Calculations on the aqueous cleavage of the Si-N bond of Si(CH3)3-NHSiH3 (a cluster model of SiCN) by HF (3 further explicit waters, etchant at 1 mol/L, associative path) with LC-ωPBE-D3(BJ)/SMD//B3LYP-D4 (remark: this method missed its lab check) yield a ΔG(separated reactants → reactant complex) at 25 °C of 15.0 kJ mol⁻¹, a ΔG‡(TS1) vs. separated reactants (Si–F formation, 25 °C) of 39.9 kJ mol⁻¹, a Gibbs free energy change for forming the intermediate adduct from the separated reactants at 25 °C of 4.8 kJ mol⁻¹, a ΔG(isolated reactants → transition state 2) for cleavage of the Si–N bond at 25 °C of 6.6 kJ mol⁻¹ and a G_rel of the product complex (25 °C, reference: infinitely separated reactants) of -22.6 kJ mol⁻¹.
With PBE0-D3(BJ)/SMD//B3LYP-D4, we obtain for the aqueous cleavage of the Si-N bond of Si(NH2)-NH at a corner of the cage Si4(NH)6, whose other corners bear H (a cluster model of silicon nitride) by H3PO4 (3 further explicit waters, etchant at 1 mol/L, direct path with no adduct) (remark: this method missed its lab check) a ΔG(separated reactants → reactant complex) at 25 °C of -20.2 kJ mol⁻¹, a G(TS) − G(separated reactants) at 25 °C for forming Si-O and breaking Si-N of 3.6 kJ mol⁻¹ and a G_rel of the product complex (25 °C, reference: infinitely separated reactants) of -144.2 kJ mol⁻¹.
With LC-ωPBE-D3(BJ)/SMD//B3LYP-D4, we obtain for the aqueous oxidation of the Si-Si bond of Si(SiH3)2(OH)-SiH3 (a cluster model of silicon) by H2SO5 (3 further explicit waters, etchant at 1 mol/L, its parts already together, multistep oxidation) (remark: this method missed its lab check) a ΔG(separated reactants → reactant complex) at 25 °C of 13.0 kJ mol⁻¹, a G(TS1) − G(separated reactants) for Si–O bond formation with H transfer at 25 °C of 80.1 kJ mol⁻¹, a Gibbs free energy change for forming the intermediate adduct from the separated reactants at 25 °C of 80.2 kJ mol⁻¹, a Gibbs free energy of TS2 (Si–O formation, Si–Si and O–O cleavage, H transfer) relative to the separated reactants at 25 °C of 105.8 kJ mol⁻¹ and a G_rel of the product complex (25 °C, reference: infinitely separated reactants) of -504.1 kJ mol⁻¹.
With LC-ωPBE-D3(BJ)/SMD//B3LYP-D4, we obtain for the aqueous cleavage of the In-O bond of In(OH)2(H2O)-OZn(OH)(H2O)2 (a cluster model of an oxide of In, Ga, Zn or Sn, such as IGZO or ITO) by acid hydrolysis with H3O⁺ (with 3 extra water molecules treated explicitly, 1 mol L⁻¹ etchant, via hydrolysis) (remark: this method missed its lab check; includes the metal's uptake of water; the metal may hold too few waters; forms with a further bridge, which can be much lower, were left out) a ΔG(separated reactants → reactant complex) at 25 °C of -43.4 kJ mol⁻¹, a ΔG‡ (In–O cleavage, 25 °C, vs. separated reactants) of 5.7 kJ mol⁻¹ and a G_rel of the product complex (25 °C, reference: infinitely separated reactants) of -20.3 kJ mol⁻¹.
Calculations on the wet-etch reaction in which aqueous HF2⁻ breaks the Si-Si bond of silicon modeled as a SiH2(OH)-SiF3 cluster (3 additional explicit water molecules, 1 M etchant, associative mechanism) with LC-ωPBE-D3(BJ)/SMD//B3LYP-D4 (remark: this method missed its lab check) yield a ΔG(separated reactants → reactant complex) at 25 °C of 12.7 kJ mol⁻¹, a ΔG‡(TS1) vs. separated reactants (Si–F formation, 25 °C) of 29.9 kJ mol⁻¹, a Gibbs free energy of the first intermediate (adduct) relative to the separated reactants at 25 °C of 12.6 kJ mol⁻¹, a ΔG(separated reactants → TS2) for Si–Si bond cleavage at 25 °C of 30.0 kJ mol⁻¹, a free energy of intermediate 2, with the bond cleaved and a new group on the centre, relative to the isolated reactants at 25 °C of 29.4 kJ mol⁻¹ and a Gibbs free energy change from the separate reactants to transition state 3 (forming the Si–F bond and transferring H) at 25 °C of 44.9 kJ mol⁻¹.
Calculations on hydrolytic Si–N scission mediated by aqueous NH3 in a Si(NH2)3-N(SiH3)2 cluster representing silicon nitride (3 additional explicit water molecules, 1 M etchant, associative mechanism) with ωB97M-V/SMD//B3LYP-D4 (remark: this method missed its lab check) yield a ΔG(separated reactants → reactant complex) at 25 °C of 23.9 kJ mol⁻¹, a G(TS1) − G(separated reactants) for Si–O bond formation with H transfer at 25 °C of 70.8 kJ mol⁻¹, a Gibbs free energy of the first intermediate (adduct) relative to the separated reactants at 25 °C of 70.5 kJ mol⁻¹, a TS2 free energy referenced to the free reactants (H-transfer step, T = 25 °C) of 75.6 kJ mol⁻¹, a second-intermediate free energy referenced to the free reactants (adduct, 25 °C) of 12.6 kJ mol⁻¹ and a relative Gibbs energy of intermediate 3 (adduct, 25 °C, separated reactants = 0) of 43.6 kJ mol⁻¹.
Calculations on the aqueous oxidation of the Si-Ge bond of Si(OH)3-GeH3 (a cluster model of SiGe) by HO2⁻ (3 further explicit waters, etchant at 1 mol/L, multistep oxidation) with ωB97M-V/C-PCM//B3LYP-D4 (remark: this method missed its lab check) yield a ΔG(separated reactants → reactant complex) at 25 °C of -26.5 kJ mol⁻¹, a ΔG‡(TS1) vs. separated reactants (Si–O formation, 25 °C) of 12.8 kJ mol⁻¹, a Gibbs free energy change for forming the intermediate adduct from the separated reactants at 25 °C of -12.3 kJ mol⁻¹, a TS2 free energy at 25 °C referenced to infinitely separated reactants (Ge-O bond making, Si-Ge and O-O bond breaking, H transfer) of 7.3 kJ mol⁻¹ and a G_rel of the product complex (25 °C, reference: infinitely separated reactants) of -472.8 kJ mol⁻¹.
With LC-ωPBE-D3(BJ)/SMD//B3LYP-D4, we obtain for the reaction in water in which HO2⁻ oxidizes the Si-H bond of Si(GeH3)(SiH3)2-H (a molecular model of SiGe) (3 extra explicit H2O, [etchant] = 1 M, multistep oxidation pathway) (remark: this method missed its lab check) a ΔG(separated reactants → reactant complex) at 25 °C of 32.7 kJ mol⁻¹, a ΔG‡(TS1) vs. separated reactants (Si–O formation, 25 °C) of 41.4 kJ mol⁻¹, a Gibbs free energy change for forming the intermediate adduct from the separated reactants at 25 °C of 33.2 kJ mol⁻¹, a G_rel of TS2 (H–O formation, Si–H and O–O scission, 25 °C, zero at isolated reactants) of 121.1 kJ mol⁻¹ and a G_rel of the product complex (25 °C, reference: infinitely separated reactants) of -407.6 kJ mol⁻¹.
With ωB97M-V/C-PCM//B3LYP-D4, we obtain for Ge-Si bond oxidation by H2O2 + F⁻ (aqueous, SiGe cluster model GeH2(SiH3)-SiH3) (multi-step oxidation pathway, 3 extra explicit waters, 1 mol L⁻¹ pre-associated etchant) (remark: this method missed its lab check) a ΔG(separated reactants → reactant complex) at 25 °C of 37.0 kJ mol⁻¹, a ΔG‡(TS1) vs. separated reactants (Si–F formation, 25 °C) of 43.9 kJ mol⁻¹, a relative Gibbs free energy of Int1 (bond unbroken, 25 °C, separated reactants = 0) of 35.2 kJ mol⁻¹, a ΔG(isolated reactants → transition state 2) for cleavage of the Ge–Si bond at 25 °C of 48.2 kJ mol⁻¹, a relative Gibbs free energy of intermediate 2 at 25 °C (bond broken and not replaced, separated reactants = 0) of 44.9 kJ mol⁻¹ and a Gibbs energy of the third intermediate relative to the separated reactants (with the bond broken and nothing in its place, 25 °C) of 40.0 kJ/mol.
Calculations on the aqueous cleavage of the Si-H bond of Si(BH3⁻)(SiH3)(OH)-H (a cluster model of silicon with boron) by HF2⁻ (3 further explicit waters, etchant at 1 mol/L, direct path with no adduct) with ωB97M-V/SMD//B3LYP-D4 (remark: this method missed its lab check; continuum solvation is poor at so high a charge) yield a ΔG(separated reactants → reactant complex) at 25 °C of 25.3 kJ mol⁻¹, a G(TS) − ΣG(isolated reactants) at 25 °C for Si–F formation and Si–H scission with H transfer of 95.9 kJ mol⁻¹ and a G_rel of the product complex (25 °C, reference: infinitely separated reactants) of -65.1 kJ mol⁻¹.
Calculations on Si–N bond cleavage in Si(NH2)3-NH2 (a silicon nitride cluster model) by OH⁻ with N(CH3)4⁺ in aqueous solution (associative reaction path, 1 M etchant as a preformed complex, 3 added explicit waters) with ωB97M-V/SMD//B3LYP-D4 (remark: this method missed its lab check) yield a ΔG(separated reactants → reactant complex) at 25 °C of 25.1 kJ mol⁻¹, a ΔG‡(TS1) vs. separated reactants (Si–O formation, 25 °C) of 65.9 kJ mol⁻¹, a Gibbs free energy of the first intermediate (adduct) relative to the separated reactants at 25 °C of 44.8 kJ mol⁻¹, a second-intermediate free energy referenced to the free reactants (adduct, 25 °C) of 13.7 kJ mol⁻¹, a free energy of the third transition state (Si-N bond breaking) with respect to the isolated reactants at 25 °C of 14.0 kJ mol⁻¹ and a G_rel of the product complex (25 °C, reference: infinitely separated reactants) of -37.5 kJ mol⁻¹.
With PBE0-D3(BJ)/SMD//B3LYP-D4, we obtain for the cleavage by aqueous OH⁻ of the Si–O bond in the PSG cluster model Si(OH)3-OPO(OH)2 (3 additional explicit water molecules, 1 M etchant, associative mechanism) (remark: this method missed its lab check) a ΔG(separated reactants → reactant complex) at 25 °C of -98.1 kJ mol⁻¹, a G(TS1) − G(separated reactants) for Si–O bond formation with H transfer at 25 °C of -49.3 kJ mol⁻¹, a Gibbs free energy change for forming the intermediate adduct from the separated reactants at 25 °C of -52.2 kJ mol⁻¹, a ΔG(isolated reactants → transition state 2) for cleavage of the Si–O bond at 25 °C of -48.4 kJ mol⁻¹ and a G_rel of the product complex (25 °C, reference: infinitely separated reactants) of -90.5 kJ mol⁻¹.
Calculations on the aqueous cleavage of the Ge-H bond of GeH(GeH3)2-H (a cluster model of germanium) by HF2⁻ (2 further explicit waters, etchant at 1 mol/L, direct path with no adduct) with ωB97M-V/C-PCM//B3LYP-D4 (remark: this method missed its lab check) yield a ΔG(separated reactants → reactant complex) at 25 °C of 38.7 kJ mol⁻¹, a G(TS) − ΣG(isolated reactants) at 25 °C for Ge–F formation and Ge–H scission with H transfer of 143.1 kJ mol⁻¹ and a G_rel of the product complex (25 °C, reference: infinitely separated reactants) of 20.2 kJ mol⁻¹.
With ωB97M-V/SMD//B3LYP-D4, we obtain for neutral Si–Ge bond hydrolysis in Si(GeH3)3–GeH3 (SiGe cluster model) in water (direct pathway with no adduct intermediate, in pure water, 3 extra water molecules treated explicitly) (remark: this method missed its lab check) a ΔG(separated reactants → reactant complex) at 25 °C of 20.0 kJ mol⁻¹, a Gibbs free energy change from the separated reactants to the bond-cleaved intermediate bearing a new group on the central atom at 25 °C of 112.9 kJ mol⁻¹, a ΔG(separated reactants → TS2) at 25 °C with 2 H transfers in TS2 of 116.4 kJ mol⁻¹ and a G_rel of the product complex (25 °C, reference: infinitely separated reactants) of -13.0 kJ mol⁻¹.
Calculations on oxidation by aqueous HO2⁻ of the Si–H bond in silicon modeled as a Si(SiH3)F2–H cluster (3 extra explicit H2O, [etchant] = 1 M, multistep oxidation pathway) with PBE0-D3(BJ)/SMD//B3LYP-D4 (remark: this method missed its lab check) yield a ΔG(separated reactants → reactant complex) at 25 °C of 23.7 kJ mol⁻¹, a Gibbs free energy change for forming the intermediate adduct from the separated reactants at 25 °C of -46.6 kJ mol⁻¹, a G(TS2) − G(separated reactants) for H–O bond making, Si–H and O–O bond breaking and H transfer at 25 °C of 4.4 kJ mol⁻¹ and a G_rel of the product complex (25 °C, reference: infinitely separated reactants) of -489.3 kJ mol⁻¹.
With ωB97M-V/SMD//B3LYP-D4, we obtain for the wet-etch step in which HF in water breaks the Ge-Sn bond of the GeSn cluster model Ge(OH)3-SnH3 (3 additional explicit water molecules, 1 M etchant, associative mechanism) (remark: this method missed its lab check) a ΔG(separated reactants → reactant complex) at 25 °C of 21.0 kJ mol⁻¹, a ΔG‡(TS1) vs. separated reactants (Ge–F formation, 25 °C) of 59.5 kJ mol⁻¹, a Gibbs free energy of the first intermediate (adduct) relative to the separated reactants at 25 °C of 50.7 kJ mol⁻¹, a free energy of intermediate 2, with the bond cleaved and a new group on the centre, relative to the isolated reactants at 25 °C of 126.8 kJ mol⁻¹, a relative Gibbs energy of the third transition state (hydrogen transfer, 25 °C, separated reactants = 0) of 135.0 kJ mol⁻¹ and a G_rel of the product complex (25 °C, reference: infinitely separated reactants) of 32.7 kJ mol⁻¹.